Computed values

crystal	symmetry	method	result
LaPd₄Te₂	P4₂/mnm	r²SCAN	interband ε2 at 0.5 eV 17; interband ε2 at 0.75 eV 15; interband ε2 at 1 eV 23; interband ε2 at 1.25 eV 27; interband ε2 at 1.5 eV 22; interband ε2 at 2 eV 17
CoIn₂	P4/mmm	r²SCAN	interband ε2 at 3 eV 17; interband ε2 at 5 eV 8.6
La4SnAs2S	P2/m	r2SCAN+rVV10	interband ε2 at 3 eV 7.8; interband ε2 at 5 eV 8.0
Ba₂NiAu	Amm2	r²SCAN	interband ε2 at 3 eV 5.7; interband ε2 at 5 eV 3.9